| compound | space group | system | theory | ¹⁷O isotropic hyperfine coupling constant [MHz] | uniaxial hyperfine constant b of the oxygen-17 nucleus (A∥ = a + 2b) [MHz] | C_Q(¹⁷O) [MHz] | quadrupole asymmetry parameter | N↑ − N↓ in the atom's Voronoi cell [electrons] | PAW-sphere p spin population of the atom [electrons] |
|---|---|---|---|---|---|---|---|---|---|
| monoclinic HfO2 | P2_1/c | Ir interstitial, charge +2, spin 1/2, about Ci symmetry, nucleus: O with 1 Ir at 2.01 Å and 3 Hf at 2.13 to 2.23 Å, 2.01 Å from the atom with the most spin, mean of 2 alike | hybrid DFT (HSE06) | -2.26 | -3.54 | -4.99 | 0.41 | 0.016 | 0.008 |